Calculations on silver solute at the Σ9 (114)[1-10] coincidence-site-lattice symmetric tilt boundary in bcc molybdenum (one segregated atom for every 0.84 nm² of boundary) with r²SCAN (remark: only its sign was checked against measurements) yield a solute-induced change in the work of separation per solute atom in the Rice-Wang model, solute staying where cleavage leaves it (negative = embrittling) of -0.93 eV and a work of separation with solute minus that without, per area (solute not moved to another surface site after cleavage) of -0.18 J m-2.